Platinum substituting for aluminum in ordered Ga0.5Al0.5Sb [P-4m2] (alloy with an ordered atomic arrangement) was studied in hybrid DFT (HSE06), where its Pt–Sb nearest-neighbour bond length for charge -2 equals 2.57 Å and its off-centre displacement of the Pt atom at charge -2 equals 0.07 Å.